[PBEsol on r2SCAN+rVV10 geometries] a shorted capacitor of wurtzite Al0.67Sc0.33N (0001) between Pt(111) electrodes, 8 cation planes thick, ordered alloy with zigzag chains of the rarer cation, fcc Pt strained to fit the film, single domain, with In in place of all the outermost cations at its top interface, polarized away from the top interface (remark: not checked against measurements; an interface reacted): out-of-plane electric field in the film (negative if it opposes the polarization) = -2.2 MV/cm
[r2SCAN+rVV10] bare Ag(111), gain peak (mostly the symmetric C-H stretch of CH3 bonded to Si) in the infrared difference spectrum (after less before, reacting groups only, field normal to the surface, 20 cm-1 line width) of the step SiMe3(NMe2) → SiMe3* + NMe2*, 1.2 nm² cell (remark: such values missed their lab check in r2SCAN+rVV10; the product may have lower forms): harmonic wavenumber = 2974 cm-1